Simulation summary

## ZrCoBi [F-43m], neutral Zr-on-Co antisite, 24-atom cell
r2SCAN results
average outward breathing displacement of the defect's nearest neighbours: 0.169 Å
largest atomic shift in the host crystal: 0.243 Å